Simulation summary

According to HSE06 + SOC, SrNiC2 [Amm2] has an intrinsic thermopower at 300 K of 85 uV/K, an intrinsic thermopower at 600 K of 32 uV/K and an intrinsic thermopower at 900 K of 16 uV/K.

At the r²SCAN + SOC level, ReGaSi [P4/nmm] (remark: The undoped crystal's own electrons and holes change the coefficient by 10 μV/K or more up to 10¹⁸ per cm³ at 300 K, up to 10¹⁹ at 600 K and up to 10²⁰ at 900 K, and the second set's often at heavier doping and lower temperature too. Those values hang on the gap, and on giving electrons and holes the same relaxation time. HSE06 gives these bands a gap of 0.63 eV) shows an undoped a-axis Seebeck coefficient at 300 K of 298 uV/K, an undoped a-axis Seebeck coefficient at 600 K of 162 uV/K, an undoped a-axis Seebeck coefficient at 900 K of 126 uV/K, a thermoelectric power of the undoped crystal parallel to the c axis at 300 K of -720 uV/K, a thermoelectric power of the undoped crystal parallel to the c axis at 600 K of -509 uV/K and a thermoelectric power of the undoped crystal parallel to the c axis at 900 K of -435 uV/K.

According to r²SCAN + SOC, Rb4OBr2 [I4/mmm] (remark: The undoped crystal's own electrons and holes change the coefficient by 10 μV/K or more up to 10¹⁹ per cm³ at 900 K, and the second set's often at heavier doping and lower temperature too. Those values hang on the gap, and on giving electrons and holes the same relaxation time. r2SCAN usually makes a gap too narrow. HSE06 gives these bands a gap of 1.71 eV) has an intrinsic thermopower at 600 K of -386 uV/K and an intrinsic thermopower at 900 K of -255 uV/K.

According to hybrid DFT (HSE06), NdTeCl [P4/nmm] has an intrinsic thermopower at 600 K of -42 uV/K and an intrinsic thermopower at 900 K of -67 uV/K.

At the r²SCAN + SOC level, Cu4SiP8 [I41/a] (remark: The undoped crystal's own electrons and holes change the coefficient by 10 μV/K or more up to 10¹⁸ per cm³ at 900 K, and the second set's often at heavier doping and lower temperature too. Those values hang on the gap, and on giving electrons and holes the same relaxation time. r2SCAN usually makes a gap too narrow. HSE06 gives these bands a gap of 1.91 eV) shows an intrinsic thermopower at 900 K of -118 uV/K.

According to HSE06 + SOC, CdGaSbS [R3m] has an undoped a-axis Seebeck coefficient at 600 K of 112 uV/K, an undoped a-axis Seebeck coefficient at 900 K of 68 uV/K, a thermoelectric power of the undoped crystal parallel to the c axis at 600 K of -674 uV/K and a thermoelectric power of the undoped crystal parallel to the c axis at 900 K of -501 uV/K.

At the r²SCAN + SOC level, AgTaTeO6 [P-31c] (remark: The undoped crystal's own electrons and holes change the coefficient by 10 μV/K or more up to 10¹⁹ per cm³ at 900 K, and the second set's often at heavier doping and lower temperature too. Those values, of which some even have their sign reversed, hang on the gap, and on giving electrons and holes the same relaxation time. r2SCAN usually makes a gap too narrow. HSE06 gives these bands a gap of 2.26 eV) shows an intrinsic thermopower at 600 K of -659 uV/K and an intrinsic thermopower at 900 K of -496 uV/K.

At the r²SCAN + SOC level, MgHg2CdTe4 [I-42m] (remark: The undoped crystal's own electrons and holes change the coefficient by 10 μV/K or more up to 10¹⁸ per cm³ at 600 K and up to 10¹⁹ at 900 K, and the second set's often at heavier doping and lower temperature too. Those values, of which some even have their sign reversed, hang on the gap, and on giving electrons and holes the same relaxation time. r2SCAN usually makes a gap too narrow. HSE06 gives these bands a gap of 0.85 eV) shows an intrinsic thermopower at 300 K of -663 uV/K, an intrinsic thermopower at 600 K of -319 uV/K and an intrinsic thermopower at 900 K of -209 uV/K.

According to HSE06 + SOC, Sr3BiAs [Pmmn] has an intrinsic thermopower at 600 K of -340 uV/K and an intrinsic thermopower at 900 K of -260 uV/K.

According to HSE06 + SOC, Ca2AgScTe4 [P2/m] has an intrinsic thermopower at 600 K of -32 uV/K and an intrinsic thermopower at 900 K of -60 uV/K.

According to r²SCAN + SOC, NaSmSe2 [R-3m] has an intrinsic thermopower at 900 K of -488 uV/K.

According to r²SCAN + SOC, AgAl5Te8 [P-42m] (remark: The undoped crystal's own electrons and holes change the coefficient by 10 μV/K or more up to 10¹⁸ per cm³ at 900 K, and the second set's often at heavier doping and lower temperature too. Those values hang on the gap, and on giving electrons and holes the same relaxation time. r2SCAN usually makes a gap too narrow. HSE06 gives these bands a gap of 1.63 eV) has an intrinsic thermopower at 900 K of -187 uV/K.